{"compound": "C₁₀H₁₀O₄Te₂", "space_group": "No. 2", "system": "0.5 GPa", "method": "r²SCAN+D4+SOC", "electron effective mass m* [m₀]": 1.38}
{"compound": "AuCa₂ClO₂", "space_group": "No. 166", "method": "HSE06", "enthalpy of formation [eV/atom]": -2.20}
{"compound": "C₄H₁₂F₄O₂Se₂Sn₂", "space_group": "No. 2", "method": "rVV10", "electron effective mass m* [m₀]": 1.20}
{"compound": "MnCoSi (manganese cobalt silicide)", "space_group": "No. 189", "method": "PBEsol", "a [angstrom]": 5.849, "unit-cell edge length c [angstrom]": 3.481, "theoretical density [g/cm^3]": 6.855, "nearest-neighbor distance averaged over all atoms [angstrom]": 2.316}
{"compound": "Ag₂Al intermetallic", "space_group": "No. 63", "method": "HSE06", "calculated bandgap energy [eV]": 0.00}
{"compound": "Ba₂HfSSeTe₂", "space_group": "No. 71", "system": "under biaxial strain of +1.6% in the (010) plane", "method": "M11", "calculated bandgap energy [eV]": 5.44}
{"compound": "Ca₂O₃S₃Ti₂", "space_group": "No. 42", "method": "PBEsol", "a [angstrom]": 8.165, "b lattice parameter [angstrom]": 9.850, "unit-cell edge length c [angstrom]": 7.746, "theoretical density [g/cm^3]": 3.413, "nearest-neighbor distance averaged over all atoms [angstrom]": 2.113}
{"compound": "VMoP₂ (vanadium molybdenum phosphide)", "space_group": "No. 187", "method": "PET-MAD-S 1.6 (machine-learned potential)", "GH [GPa]": 144.2, "isotropic Young's modulus in the Voigt–Reuss–Hill (VRH) scheme [GPa]": 344.3, "max. Γ phonon freq. (computed cell) [cm^-1]": 444.2, "configurational energy (P63/mmc ordering taken as zero) [meV per atom]": 27.59, "ν (Hill average)": 0.194, "longitudinal sound velocity vl (polycrystalline) [km/s]": 7.781}
{"compound": "FeLuNO", "space_group": "No. 123", "system": "ferromagnetic alignment", "method": "HSE06", "largest atomic spin magnetic moment [μB]": 3.418}
{"compound": "AgCuHfRb₂Te₄", "space_group": "No. 21", "system": "2 GPa", "method": "HSE06", "calculated smallest direct gap [eV]": 2.337}
{"compound": "BaSrCa₄P₄ (barium strontium calcium phosphide)", "space_group": "No. 12", "method": "GW (G₀W₀@PBEsol)", "calculated bandgap energy [eV]": 2.40}
{"compound": "FH₇Lu₈O₈", "space_group": "No. 160", "system": "10 GPa", "method": "HSE06", "electron effective mass m* [m₀]": 0.83}